First-principles data

polar Pca2₁ phase of Hf0.5Zr0.5O2 with 12.5 cat.% Sm and compensating vacancies on 3.12% of O sites, cell and ions relaxed to zero stress, single Hf14Zr14Sm4O62 SQS cell
functional: r2SCAN+rVV10
remark: the polar phase is strongly distorted
mean Bader charge on Sm atoms: 2.21 e
mean Bader charge on Hf atoms: 2.72 e
mean Bader charge on Zr atoms: 2.68 e
mean Bader charge on O atoms: -1.36 e